the aqueous cleavage of the Ge-O bond of Ge(GeH3)2(OH)-OGeH3 (a cluster model of germanium's native oxide) by F⁻ (plus 3 explicit H2O, etchant conc. 1 M, proceeding associatively) was studied in PBE0-D3(BJ)/SMD//B3LYP-D4 (remark: this method missed its lab check; the change with temperature is unreliable), where its log10 of the Eyring rate constant per bond (s⁻¹) at 80 °C and 1 M etchant equals -0.2.
Sn–O bond cleavage in Sn(OH)₃-OSn(OH)₃ (a cluster model of SnO₂) by H₃PO₄ in aqueous solution (with 2 extra explicit water molecules and 1 M etchant, route where the new group first attaches to the metal) was studied in ωB97M-V/C-PCM//B3LYP-D4 (remark: this method missed its lab check; the change with temperature is unreliable; rough, as its top isn't a saddle; the metal has fewer neighbors than in many solids, so may react far more easily than its film; the metal may hold too few waters; ωB97M-V's barriers on metals are below measured ones; forms with a further bridge, which can be much lower, were left out), where its log10 of the Eyring rate constant per bond (s⁻¹) at 80 °C and 1 M etchant equals 4.2 and its log10 of the Eyring rate constant per bond (s⁻¹) at 160 °C and 1 M etchant equals 5.9.
the aqueous cleavage of the W-O bond of WO2(OH)-OWO2OH (a cluster model of WO3) by oxalic acid (3 further explicit waters, etchant at 1 mol/L, a path on which the metal first binds the new group) was studied in ωB97M-V/C-PCM//B3LYP-D4 (remark: this method missed its lab check; the change with temperature is unreliable; the metal has fewer neighbors than in many solids, so may react far more easily than its film; the metal may hold too few waters; ωB97M-V's barriers on metals are below measured ones; forms with a further bridge, which can be much lower, were left out), where its log10 of the Eyring rate constant per bond (s⁻¹) at 80 °C and 1 M etchant equals 6.0.
Within LC-ωPBE-D3(BJ)/SMD//B3LYP-D4, aqueous acid attack by H₃O⁺ on cluster-modeled SiO₂ (Si(OSiH₃)(OH)₂-OSiH₃) with hydrolytic Si-O bond rupture (1 explicit waters beyond the reactants, c(etchant) = 1 mol/L, associative) (remark: this method missed its lab check; the change with temperature is unreliable; with so few waters the barrier may be far off) is found to have a log10 of the Eyring rate constant per bond (s⁻¹) at 80 °C and 1 M etchant of -0.4 and a log10 of the Eyring rate constant per bond (s⁻¹) at 160 °C and 1 M etchant of 0.5.
the aqueous oxidation of the Si-H bond of SiH2(NH2)-H (a cluster model of hydrogen-rich nitride or polysilazane) by peracetic acid (3 additional explicit water molecules, 1 M etchant, stepwise oxidation) was studied in ωB97M-V/C-PCM//B3LYP-D4 (remark: this method missed its lab check; the change with temperature is unreliable; probably overstates the barrier, as another protonated group would leave first), where its log10 of the Eyring rate constant per bond (s⁻¹) at 80 °C and 1 M etchant equals 2.2.
Within LC-ωPBE-D3(BJ)/SMD//B3LYP-D4, NH₃-assisted hydrolysis of the Si–N bond in the silicon nitride cluster model Si(NH₂)₂F-N(SiH₃)₂ in aqueous solution (plus 3 explicit H2O, etchant conc. 1 M, proceeding associatively) (remark: this method missed its lab check; the change with temperature is unreliable; probably overstates the barrier, as another protonated group would leave first; ωB97M-V's Si-N barriers are far below those from measured etch rates) is found to have a log10 of the Eyring rate constant per bond (s⁻¹) at 80 °C and 1 M etchant of 2.1.
Si-Br bond scission by HF in the halogen-etched Si model cluster Si(SiH₃)₃-Br in water (plus 4 explicit H2O, etchant conc. 1 M, proceeding associatively) was studied in PBE0-D3(BJ)/SMD//B3LYP-D4 (remark: this method missed its lab check; the change with temperature is unreliable; rough, as its top isn't a saddle), where its log10 of the Eyring rate constant per bond (s⁻¹) at 80 °C and 1 M etchant equals 6.1.
Within PBE0-D3(BJ)/SMD//B3LYP-D4, the aqueous reaction Si(OH)₃-OH + HF₂⁻ (Si–O bond scission) (plus 2 explicit H2O, etchant conc. 1 M, proceeding associatively) (remark: this method missed its lab check; the change with temperature is unreliable) is found to have a log10 of the Eyring rate constant per bond (s⁻¹) at 80 °C and 1 M etchant of 4.5.